Computed values

Zn5Ag3Al4 in Cm by DFT-HSE06 (remark: doubtful: the cell and its end members may not have kept one structure) → energy of mixing ΔE_mix (reference states: Ag2Al and Zn2Al, both in space group Cmcm) -16.65 meV/atom